{"formula": "fcc Ag", "case": "substitutional Li atom (Li_Ag), 1 in 27", "xc": "PBEsol", "a [Å]": 4.043, "⟨d⟩ from the doped site to its 12 NNs [Å]": 2.842, "relative change in volume per atom [%]": -0.509}
{"formula": "delta-WN", "sg": "P-6m2", "case": "V substituting for W, 1 in 18", "xc": "PBE", "a [Å]": 2.866, "unit-cell parameter c [Å]": 2.883, "⟨d⟩ from the doped site to its 6 NNs [Å]": 2.172, "relative change in volume per atom [%]": -0.845}
{"formula": "LiZnPS4", "sg": "I-4", "case": "Ge substituting for P, 1 in 5", "xc": "r2SCAN", "a [Å]": 5.741, "unit-cell parameter c [Å]": 9.136, "⟨d⟩ from the doped site to its 4 NNs [Å]": 2.204, "relative change in volume per atom [%]": 1.174}
{"formula": "Co₂Cu₃", "sg": "R3̄m, #166", "case": "substitutional Ni on the Co site (Ni_Co), 12.5% Ni", "xc": "PBE", "a [Å]": 2.512, "unit-cell parameter c [Å]": 31.63, "⟨d⟩ from the doped site to its 12 NNs [Å]": 2.530, "relative change in volume per atom [%]": -0.131}
{"formula": "Ba₂ZnTeO₆", "sg": "I4/mmm, #139", "xc": "PBEsol", "a [Å]": 5.758, "unit-cell parameter c [Å]": 8.142}
{"formula": "chalcopyrite AgInSe₂", "xc": "PBE", "a [Å]": 6.196, "unit-cell parameter c [Å]": 12.07, "theoretical density [g/cm3]": 5.454, "average nearest-neighbor distance ⟨dNN⟩ [Å]": 2.654, "shortest interatomic contact [Å]": 2.647, "lab value": "a = 6.102, c = 11.69 Å (chalcopyrite, 298 K), density = 5.81 g/cm³ (chalcopyrite, X-ray)"}
{"formula": "MgZnO2", "sg": "P3m1", "case": "under +2.4% of biaxial strain in the (0001) plane", "xc": "PBE", "a [Å]": 3.379, "unit-cell parameter c [Å]": 5.063}
{"formula": "ordered ReS₁.₅Se₀.₅", "sg": "Pm, #6", "case": "substitutional Bi on the Se site (Bi_Se), 1 in 4", "xc": "PBE+D3(BJ)", "a [Å]": 5.809, "b lattice parameter [Å]": 3.057, "unit-cell parameter c [Å]": 6.415, "⟨d⟩ from the doped site to its 3 NNs [Å]": 2.871, "relative change in volume per atom [%]": 2.095}
{"formula": "RuPd₂NiGe₂", "sg": "P4̄m2, #115", "case": "substitutional Mn on the Ru site (Mn_Ru), 1 in 4", "xc": "PBE", "a [Å]": 3.691, "unit-cell parameter c [Å]": 6.487, "⟨d⟩ from the doped site to its 8 NNs [Å]": 2.524, "relative change in volume per atom [%]": -0.236}
{"formula": "ordered Sn₀.₂Si₀.₈C", "sg": "P3m1, #156", "case": "substitutional N on the C site (N_C) (site 3 of 5), 1 in 15", "xc": "PBE", "a [Å]": 3.191, "unit-cell parameter c [Å]": 13.09, "⟨d⟩ from the doped site to its 4 NNs [Å]": 1.958, "relative change in volume per atom [%]": -0.598}
{"formula": "Na₃OCl", "sg": "Pm3̄m, #221", "case": "substitutional P on the O site (P_O), 25% P", "xc": "PBEsol", "a [Å]": 4.706, "⟨d⟩ from the doped site to its 6 NNs [Å]": 2.573, "relative change in volume per atom [%]": 15.70}
{"formula": "Hf₂TiS₆", "sg": "C2/m, #12", "xc": "r2SCAN+D3(BJ)", "a [Å]": 18.45, "b lattice parameter [Å]": 3.556, "unit-cell parameter c [Å]": 5.803, "theoretical density [g/cm3]": 5.210, "average nearest-neighbor distance ⟨dNN⟩ [Å]": 2.474, "conventional unit cell angle β [degrees]": 90.08}
{"formula": "ordered Hf₀.₂₅Ti₀.₇₅N", "sg": "Cmmm, #65", "xc": "PBEsol", "a [Å]": 6.054, "b lattice parameter [Å]": 8.579, "unit-cell parameter c [Å]": 3.040}
{"formula": "Sn₂Si₂CGe₃", "sg": "Pmm2, #25", "xc": "r2SCAN", "a [Å]": 3.931, "b lattice parameter [Å]": 7.798, "unit-cell parameter c [Å]": 5.557}
{"formula": "TaSiC₂", "sg": "P3m1, #156", "case": "substitutional P on the C site (P_C) (site 1 of 6), 1 in 24", "xc": "r2SCAN", "a [Å]": 3.238, "unit-cell parameter c [Å]": 16.45, "⟨d⟩ from the doped site to its 4 NNs [Å]": 2.190, "relative change in volume per atom [%]": 2.063}
{"formula": "IrPd₂NiGe₂", "sg": "P4̄m2, #115", "xc": "PBEsol", "a [Å]": 3.673, "unit-cell parameter c [Å]": 6.356, "theoretical density [g/cm3]": 11.80, "average nearest-neighbor distance ⟨dNN⟩ [Å]": 2.423, "shortest interatomic contact [Å]": 2.420}